1. K2HgSn (space group Cmcm): r2SCAN+rVV10 heat of formation -0.3 eV per atom
2. Ta2S3 (space group P-31m): r2SCAN+rVV10 heat of formation -1.2 eV per atom
3. Li3MnH5 (space group Cm): r²SCAN heat of formation -0.3 eV per atom
4. LuBiO3 (space group Pnma): r2SCAN+rVV10 heat of formation -2.6 eV per atom
5. Ti3V3Si2B (space group P-62m): r²SCAN heat of formation -0.7 eV per atom
6. RbNdTe4 (space group P4/nbm): r²SCAN heat of formation -1.1 eV per atom
7. I (space group Cmcm): rev-vdW-DF2 heat of formation 0.0 eV per atom
8. UZr3N4 (space group R-3m): r²SCAN heat of formation -1.9 eV per atom
9. LiYGa (space group P-62m): GGA-PBE heat of formation -0.4 eV per atom
10. PdZr2S4 (space group P-3m1): r2SCAN+rVV10 heat of formation -1.5 eV per atom
11. KAgF2 (space group I41/amd): HSE06 heat of formation -1.9 eV per atom
12. BaOs2O6 (space group P-31m): r²SCAN heat of formation -1.6 eV per atom
13. AcNi2Sn2 (space group P4/nmm): r²SCAN heat of formation -0.5 eV per atom
14. AgHgSI (space group Pna21): r2SCAN+rVV10 heat of formation -0.3 eV per atom
15. RbSbSiO5 (space group Immm): r²SCAN heat of formation -2.2 eV per atom
16. NaCrTiO4 (space group P21/m): r²SCAN heat of formation -2.7 eV per atom